Calculated properties

According to a collision-limit estimate on r2SCAN-D4//PBE0-D3(BJ) with Lindemann falloff, the gas-phase reaction AlHF2 → AlHF + F (remark: not checked against measurements) has a log₁₀ k<sub>ub</sub> (s⁻¹), upper bound at T = 300 °C and p(N<sub>2</sub>) = 100 Pa of -44.9.

At the a collision-limit estimate on r2SCAN-D4//PBE0-D3(BJ) with Lindemann falloff level, the gas-phase reaction cyclo[C(CCH)CHCHCHCHCH] → cyclo[C(CCH)CHCHCCHCH] + H (remark: not checked against measurements) shows a log₁₀ k<sub>ub</sub> (s⁻¹), upper bound at T = 300 °C and p(N<sub>2</sub>) = 100 Pa of -24.1.

According to a collision-limit estimate on ωB97M-V//PBE0-D3(BJ) with Lindemann falloff, the gas-phase reaction SiBr3CH3 → SiBr2CH3 + Br (remark: not checked against measurements) has a log₁₀ k<sub>ub</sub> (s⁻¹), upper bound at T = 300 °C and p(N<sub>2</sub>) = 100 Pa of -17.3.

According to a collision-limit estimate on CCSD(T)//PBE0-D3(BJ) with Lindemann falloff, the gas-phase reaction MoO2Cl2 → MoOCl2 + O (remark: not checked against measurements) has a log₁₀ k<sub>ub</sub> (s⁻¹), upper bound at T = 300 °C and p(N<sub>2</sub>) = 100 Pa of -36.2.